Simulation summary

With rev-vdW-DF2, we obtain for Pt2Cu3Ni3 (Fmmm) a density of states within about 0.4 eV of the Fermi level of 1.375 states/eV per atom, a spin polarisation near the Fermi level of -16.03 % and a largest spin moment on one atom of 0.359 μB. With SevenNet-l3i5 (machine-learned potential), we obtain for orthorhombic intermetallic Ti4CoCuAl4 (Amm2) a formation energy of -0.42 eV/atom. Calculations on InGaAl4P6 (P3m1) (-3% biaxial strain in the (0001) plane, other dimensions held) with DFT (PBEsol) yield a static dielectric constant of 11.0. Calculations on monoclinic As1 Mg2 Sb3 Zn4 (Cm) with DFT (PBEsol) yield a volume of 21.9 Å³/atom. With DFT (r2SCAN), we obtain for rhombohedral cadmium mercury zinc sulfide (CdHgZn2S4) (R3m) (ε = -4.5% along [11-20], all other strain components zero) a lowest optical phonon at the zone centre (negative if imaginary) of 19.46 cm⁻¹. With DFT (r2SCAN), we obtain for rhombohedral Al2 Ba1 O7 Sb2 (R32) (remark: without LO-TO splitting) a highest zone-center phonon of 995 cm-1. Calculations on ZrNi2P2 (I4/mmm) (+1% biaxial strain in the (100) plane) with HSE12s (remark: without LO-TO splitting) yield a highest zone-center phonon of 475 cm-1. Calculations on 3R-tungsten disulphide (+3.6% shear deformation between [11-20] and [1-100]) with GFN1-xTB (tight binding) yield an energy relative to the unstrained cell of 5.757 meV/atom and a shear stress of 3.021 GPa. With hybrid DFT (HSE06), we obtain for monoclinic Cu4 Ge1 Hg2 S8 Si1 (Pm) (uniaxially strained by -1% along [100]) (remark: without LO-TO splitting) a highest zone-center phonon of 518 cm-1. Calculations on monoclinic Ge2 S1 Se3 Sn2 (Pm) with hybrid DFT (HSE06) yield a computed band gap of 1.19 eV. With DFT (PBEsol), we obtain for monoclinic Ba3 Br2 H6 Sr1 (Cm) a longitudinal speed of sound in a polycrystal of 3.590 km/s, a transverse speed of sound in a polycrystal of 2.019 km/s and an elastic Debye temperature of 246.8 K. With BLYP, we obtain for rhombohedral palladium silicide (Pd3Si2) (R-3m) a density of states within about 0.2 eV of the Fermi level of 0.444 states/eV per atom.